At the LDA level, the neutral point defect Mn_Te in Bi2MnSe2Te2 in No. 166 (28-atom cell, from the pure elements) (remark: doubtful: it includes the strain energy of another functional's geometry) shows an E_form of 2.86 eV.
According to LDA, the neutral point defect V_Ge (site 1 of 2) in SnGe2S3 in No. 156 (24-atom cell, from the pure elements) has an E_form of 0.71 eV.
According to WC, the neutral point defect V_Se in rocksalt PbSe (32-atom cell, Se-rich) (remark: doubtful: it includes the strain energy of another functional's geometry) has an E_form of 2.33 eV.
At the LDA level, the neutral point defect C_N in Al2Hf4CN in No. 164 (32-atom cell, from the pure elements) (remark: doubtful: it includes the strain energy of another functional's geometry) shows an E_form of 2.32 eV.